DFT (r2SCAN) run on Au2HfAl(110) slab in Fm-3m, Au2HfAl-terminated, with Au2HfAl beneath finished: work function = 4.65 eV
DFT (r2SCAN) run on Pt2In3 in P-3m1, (10-10) surface, ending in half a plane of In over PtIn finished: work function = 4.31 eV
DFT (r2SCAN) run on DyRh3B2 in P6/mmm, (0001) surface, ending in half a plane of DyB2 over 3 Rh finished: work function = 3.24 eV
DFT (r2SCAN) run on Rh2CuGe(111) slab in Fm-3m, terminated by half a layer of Ge, with Rh beneath finished: work function = 4.74 eV
DFT (r2SCAN) run on Ba4YPt3O12(010) slab in C2/m, terminated by 2 O, with 2 O and Ba4YPt3O4 beneath finished: work function = 5.10 eV
DFT (r2SCAN) run on ErCu4Au(100) slab in F-43m, terminated by half a layer of Cu, with Er beneath finished: work function = 3.78 eV
DFT (r2SCAN) run on AlB2-type CrB2(0001) slab in P6/mmm, terminated by 2 B, with Cr beneath finished: work function = 6.47 eV [measured: CrB2 (P6/mmm): work function 3.2 eV (298 K)]
DFT (r2SCAN) run on Ti3Se4 in C2/m, (20-1) surface, ending in Se over Se and Ti finished: work function = 4.39 eV
DFT (r2SCAN) run on NbRh(100) slab in Pmma, NbRh-terminated, with NbRh beneath finished: work function = 4.23 eV
DFT (r2SCAN) run on Y2Cu2In(110) slab in P4/mbm, terminated by half a layer of In, with Y beneath finished: work function = 3.85 eV
DFT (r2SCAN) run on Mn2CoGe in Imm2, (011) surface, ending in half a plane of Mn over Mn and Co finished: work function = 3.81 eV
r2SCAN+rVV10 run on CuHg2InSe4 in Cm, (001) surface, ending in half a plane of Cu over Se finished: work function = 6.06 eV
DFT (r2SCAN) run on Ti5TaC4(001) slab in C2/m, Ti-terminated, with C beneath finished: work function = 3.57 eV
DFT (r2SCAN) run on Er2Pd2In(110) slab in P4/mbm, terminated by half a layer of In, with Er beneath finished: work function = 3.91 eV
DFT (r2SCAN) run on Sc3ZrO(100) slab in Cm, terminated by half a layer of O, with Sc3Zr, O and Sc beneath finished: work function = 3.86 eV
DFT (r2SCAN) run on EuCuIn4(010) slab in Cmcm, terminated by half a layer of In, with In beneath finished: work function = 4.06 eV
r2SCAN+rVV10 run on BaLa5Te8 in I-4, (101) surface, ending in La over Te and Ba finished: work function = 2.40 eV
DFT (r2SCAN) run on hexagonal ZrPt3(10-11) slab, terminated by half a layer of Pt, with ZrPt3 beneath finished: work function = 4.79 eV
DFT (r2SCAN) run on hexagonal MoSi2(10-10) slab, terminated by half a layer of Si, with Mo beneath finished: work function = 4.55 eV [measured: MoSi2 (I4/mmm): work function 4.73 eV]
DFT (r2SCAN) run on Y2Co2In in Cmmm, (001) surface, ending in Co2In over 2 Y finished: work function = 4.14 eV
DFT (r2SCAN) run on La2YMg6(0001) slab in P6/mmm, terminated by half a layer of La2Y, with 6 Mg beneath finished: work function = 2.80 eV
DFT (r2SCAN) run on Sc4IrCu2Al in R-3m, (10-11) surface, ending in Al over Sc finished: work function = 3.85 eV
DFT (r2SCAN) run on ZrTaC2(10-14) slab in R-3m, ZrTaC2-terminated, with ZrTaC2 beneath finished: work function = 3.44 eV
DFT (r2SCAN) run on Sc2Rh5GaB2(210) slab in P4/mbm, Sc-terminated, with Rh2Ga (out of Rh3Ga) and Sc beneath finished: work function = 4.14 eV
DFT (r2SCAN) run on WNi6Ga(101) slab in P4/mmm, terminated by 2 Ni, with WNi beneath finished: work function = 4.78 eV
DFT (r2SCAN) run on Ca2PdAuAs2(0001) slab in P-6m2, terminated by half a layer of Ca, with AuAs beneath finished: work function = 1.84 eV
DFT (r2SCAN) run on HfMn6Sn6(10-11) slab in P6/mmm, terminated by 2 Sn, with 3 Mn beneath finished: work function = 4.40 eV
DFT (r2SCAN) run on NdOs4P12 skutterudite(110) slab, P-terminated, with 2 P beneath finished: work function = 4.71 eV
DFT (r2SCAN) run on ScPdGe(11-21) slab in P-62m, PdGe-terminated, with Sc beneath finished: work function = 4.25 eV
r2SCAN+rVV10 run on Y3GaS(100) slab in Cmcm, Y3GaS-terminated, with Y3GaS beneath finished: work function = 3.14 eV
DFT (r2SCAN) run on Ba5Ga2Al3Sn(10-10) slab in P-6m2, terminated by half a layer of Ba, with 2 Al beneath finished: work function = 2.14 eV
DFT (r2SCAN) run on BaSr15(001) slab in P4/mmm, BaSr-terminated, with 2 Sr beneath finished: work function = 2.54 eV